Computed values

[Zr(NH₂O)(OH)(H₂O)₅]²⁺ dissolved in water (distorted dodecahedral, singlet, ligand bound by 1 O on N and 1 amine N; ligand, in any protonation state: hydroxylamine) was studied in B3LYP-D4/C-PCM with no outer waters, where its bond length from Zr to the ligand's O on N equals 2.051 Å, its Zr–N_amine bond distance equals 2.225 Å, its Zr–OH bond length equals 2.007 Å, its distance from Zr to the nearest coordinated water oxygen equals 2.281 Å and its d_max(Zr–OH2) equals 2.358 Å.